Computed values

vdW-DF predicts that GaTa₂ (I4/mmm) has a density of states within about 0.2 eV of the Fermi level of 0.883 states/eV per atom and a mean Fermi velocity of 2.957 10⁵ m/s.